According to DFT (LDA), a (001)-oriented FeCo<sub>2</sub>Pd<sub>2</sub> surface in C2/m (10.4 Å thick film) has a density of states within about 0.2 eV of the Fermi level of 1.013 states/eV per atom, a spin polarisation near the Fermi level of -70.89 % and a largest spin moment on one atom of 2.846 μB.
According to PBE+D3(BJ), a 2D sheet of CuSnO<sub>2</sub> in P4mm (1 ML) has a cleavage energy of 0.36 J/m2.